DFT results

| Compound | Space group | Theory | Enthalpy of formation [eV per atom] | experiment |
|---|---|---|---|---|
| AgCaP | P63/mmc | DFT-HSE06 | -0.8 | - |
| SnRhTa | P63mc | DFT-r2SCAN | -0.3 | - |
| ordered Mg0.6Cd0.4O | C2/m | r2SCANh | -2.2 | - |
| C3N3Br3 | C2/c | r2SCAN+rVV10 | 0.2 | C3N3Br3 (Pmmn): formation enthalpy 0.4854 eV/atom (298 K) |